Formula, Symmetry, System, Method, Remark, Result, experimental value
CuAl2-type dimolybdenum boride, -, -, DFT-PBE, -, mass per unit volume 9.17 g/cc; decomposition energy ΔEd (compound minus competing phases) 20 meV per atom; cohesive energy of the solid 6.61 eV per atom; total DOS at the Fermi energy 0.73 per eV per atom, "density 9.2 g/cm³ (tetragonal, 298 K)"
MoS2 grown at 1100 °C (anion share 0.85) with Nb at a doping level of 10^20.5 cm⁻³, -, -, our DFT code (r2SCAN), -, log10 of the p-type carrier density in 1/cm³ 20.50; EA − EV 0.0980 eV; log10 of the solid solubility limit in atoms/cm³ 20.89; chemical-potential supersaturation -0.293 eV, -
cation-first MgCd3S3Te/InAs interface with InAs under −2.5% strain, -, -, VASP (LAK), positive if it keeps its carrier in the second material, valence-band offset ΔEv 1.47 eV; conduction-band discontinuity ΔEC -0.264 eV, -
Na2ZrN2, No. 164, -, r2SCAN+rVV10, -, atomic volume 17.1 Å³/atom, -
Zr5Ge2Si, Cmcm, -, DFT-r2SCAN, -, magnetic moment 0.00 μ_B/atom, -
Tl2CaF4, I4/mmm, -, r2SCAN+rVV10, -, mass per unit volume 6.86 g/cc; cohesive energy of the solid 4.39 eV per atom, -
"Si: silicon with 3 O and 1 Si added, structure 8c9d5a", -, -, our DFT code (PBEsol), -, E − E_start -1.82 eV, -
Ca2Ir3Si, No. 166, -, DFT-r2SCAN, -, E_f -0.69 eV per atom, -
Th3O4NF(100) surface, No. 44, -, "HSE06, with the vacuum from r2SCAN", -, HSE06 ionisation potential (IP) 4.57 eV; electron affinity (EA) from the HSE06 hybrid functional -0.20 eV, -
"C_B(-1,-2) C_B(0,0) C_N(-1,-2) C_N(0,-1) defect in hBN", -, -, ΔSCF with r2SCAN (spin-purified singlet), -, zero-phonon line 3.246 eV, -
NdNiAl2, Cmcm, -, DFT-r2SCAN, 4f moments left out, magnetic moment 0.00 μ_B/atom, -
LaNiIn4, No. 63, -, DFT-r2SCAN, -, E_f -0.49 eV per atom, -
melilite-type distrontium zinc disilicate(111) surface, -, -, DFT-r2SCAN, -, surface energy γ 1.26 J/m², -
CrB-type ThPt, -, -, r2SCAN+rVV10, -, calculated Eg 0.00 eV, "band gap 0 eV (B_f, a metal, no gap)"
gamma-aluminium oxide hydroxide, No. 36, -, DFT-r2SCAN, -, electronic part of the relative permittivity at the r²SCAN level 2.74, -
"GaAs with 40% AlAs, doped with 10^19.5 cm⁻³ Be, grown at 850 °C with anion share 0.7", -, -, our DFT code (r2SCAN), -, log10 of the solid solubility limit in atoms/cm³ 20.41; chemical-potential supersaturation -0.448 eV, -
PaPt3Ge, No. 129, -, DFT-r2SCAN, the magnetic order is undecided, maximum local moment m_max 0.33 μB; magnetization 0.06 T; absolute spin polarisation at the Fermi level 8 %; min(E_non-FM) − EFM 3 meV per magnetic atom, -
CuKrAt, No. 129, -, r2SCAN+D4, -, magnetic moment 0.00 μ_B/atom, -
thallic chloride (TlCl3), No. 167, -, DD-r2SCANH with spin-orbit coupling, -, calculated Eg 2.55 eV, -
Cd2SbO2(PO4), Cmc21, -, DFT-HSE06, -, atomic volume 14.0 Å³/atom, -
BeGa2Se4, No. 82, -, HSE06+D3, -, magnetic moment 0.00 μ_B/atom, -
pyrite-type platinum diphosphide, No. 205, -, DFT-r2SCAN, -, magnetic moment 0.00 μ_B/atom, -
Ba5Al4Si4H6, R3m, -, r2SCAN+rVV10, -, magnetic moment 0.00 μ_B/atom, -
HfSn2S6, No. 164, -, "an optimally tuned hybrid (PBE-based, with a spin-orbit correction)", -, calculated smallest vertical gap minus fundamental gap at the optimally tuned hybrid level 0.58 eV, -
K3ScBr6, No. 146, -, r2SCAN+rVV10, -, magnetic moment 0.00 μ_B/atom, -
V2CP MAX phase, No. 194, -, r2SCAN+rVV10, -, mass per unit volume 5.49 g/cc; decomposition energy ΔEd (compound minus competing phases) -30 meV per atom; cohesive energy of the solid 6.09 eV per atom; total DOS at the Fermi energy 0.41 per eV per atom, density 5.38 g/cm³
Pt2TiSn, No. 225, -, r2SCAN+rVV10, -, mass per unit volume 13.86 g/cc; decomposition energy ΔEd (compound minus competing phases) 214 meV per atom; cohesive energy of the solid 5.82 eV per atom; total DOS at the Fermi energy 0.64 per eV per atom, -
C15 LaMg2, No. 227, "ion: H, by: interstitial, directions: 3", "r2SCAN (on a learned potential's structures, which DFT didn't relax again where its forces were small, with any size correction from that potential's own relaxations)", -, 3D migration barrier of interstitial H 0.22 eV, -
Rb2ScInO4, No. 6, -, DFT-r2SCAN, -, atomic volume 15.2 Å³/atom, -
RhPdCuSn, No. 119, -, DFT-r2SCAN, -, E_f -0.38 eV per atom, -
Mg3Pd2Au2(110) surface, No. 139, -, DFT-r2SCAN, -, E_vac − EF 4.22 eV, -
LaMgGa, No. 189, -, DFT-r2SCAN, -, E_f -0.55 eV per atom, -